Computed values

ZrBi/Si (100)
functional: r2SCAN with HSE06 band edges
remark: this method failed its lab check
electron barrier height: 0.26 eV
hole barrier height: 0.86 eV

Ca3Au on InAlAs2(110)
functional: r2SCAN
interfacial energy σ: -1.32 J/m^2

Si3Ge (112) (P-4m2) [diamond structure (110)]/Y2O3 (110) (Ia-3) interface
functional: r2SCAN+rVV10 with HSE06 band edges
Ev(Si3Ge) - Ev(Y2O3): 3.62 eV
Ec(Si3Ge) - Ec(Y2O3): -1.24 eV

AgInSe2 (110) (I-42d)/InGaAs2 (100) (P-4m2) [zincblende (110)] interface
functional: r2SCAN+rVV10 with HSE06 band edges
remark: not checked against measurements
Ev(AgInSe2) - Ev(InGaAs2): -0.59 eV
Ec(AgInSe2) - Ec(InGaAs2): -0.27 eV